With HSE06, we obtain for BiAsO4 [I41/a] a theoretical E_g (direct) of 4.58 eV. With r2SCAN+rVV10, we obtain for orthorhombic Au₂GeSe₄Sr [I222] a net magnetization of 0.00 μ_B/atom. Calculations on rhombohedral K₃Cu₃P₂ (potassium copper phosphide) [R3̄m] (temperature: 300, doping: 20) with scattering in proportion to the density of states in r2SCAN yield a Seebeck coefficient at room temperature and an electron concentration of 10²⁰ cm⁻³ with a scattering rate proportional to the density of states of -96 uV/K and a thermoelectric power for 10²⁰ holes/cm³ at room temperature in the DOS scattering model of 153 uV/K. With r2SCAN, we obtain for rhombohedral RbF₃ (rubidium fluoride) [R3̄m] a crystal density of 3.59 g/cm3, an energy above the lowest-energy combination of other phases of -18 meV/atom and a cohesive energy of the solid of 2.41 eV atom⁻¹. With HSE06, we obtain for orthorhombic AsGeSe [Pnna] a theoretical E_g (direct) of 2.38 eV. Calculations on tetragonal Cs₂Pt₂Bi₂I (cesium platinum bismuth iodide) [I4/mmm] with r2SCAN+rVV10, from the Fermi surface yield a mean free-carrier plasma frequency ω_pl of 3.64 eV. With r2SCAN, we obtain for Zr2ZnGa5 [I4/mmm] an intrinsic resistivity at 300 K of 13.5 uOhm cm. With r2SCAN+D4, we obtain for tetragonal Au₂SeXe [P4/nmm] a ΔE_f of 0.02 eV atom⁻¹. Calculations on hexagonal Th-Al compound ThAl₂ [P6₃/mmc] (wavelength: 200, thickness: 10) with r2SCAN yield a smallest principal value of ħω_p of 2.83 eV, a reflectance at 200 nm of 57 %, a −ε_1/ε_2 at 200 nm of 0.82, a CIELAB lightness of 87, a colour coordinate a* of 0.00 and a b* of 0.00. Calculations on cubic NaZnP (sodium zinc phosphide) [F4̄3m] with r2SCAN yield a crystal density of 3.54 g/cm3, an energy above the lowest-energy combination of other phases of 192 meV/atom and a cohesive energy of the solid of 2.34 eV atom⁻¹. With r2SCAN+rVV10, for the best-conducting or the mean polarisation, we obtain for hexagonal CaYPt₂P₂ (calcium yttrium platinum phosphide) [P6̄m2] a lowest plasmon energy (best-conducting or mean polarization) of 17.41 eV. Calculations on cubic ReSSe [F4̄3m] with r2SCAN yield an ε_inf of 13.36, a frequency of the lowest-lying optic mode at the zone centre of 101 cm⁻¹, a highest phonon frequency at Γ with the non-analytical term correction of 473 cm⁻¹ and a Pekar factor 1/ε_∞ − 1/ε_0 of 0.0013. With a symmetry test for polarity (on r2SCAN+rVV10's structure), we obtain for orthorhombic Cl₃I₂Nb [C222₁] an intrinsic coercive field of 0.0 MV/cm. Calculations on trigonal Ca₂Tl₅N (calcium thallium nitride) [P3̄m1] with r2SCAN+rVV10 yield a difference between the maximum and minimum plasma frequencies of 4.80 eV. With r2SCAN, we obtain for monoclinic F₃O₂Tl₂V [Cm] a static dielectric constant ε_0 of 15.9. Calculations on PbF4 [I4/mmm] with r2SCAN yield an ε_inf of 2.77, a frequency of the lowest-lying optic mode at the zone centre of 114 cm⁻¹ and a highest phonon frequency at Γ with the non-analytical term correction of 633 cm⁻¹.